| compound | symmetry | system | theory | remark | surface energy [J/m2] |
|---|---|---|---|---|---|
| CrCuSe2 | R3m, No. 160 | (11-20) facet, 3.6-Å-thick slab | r²SCAN | doubtful: it includes the strain energy of another functional's geometry | 0.47 |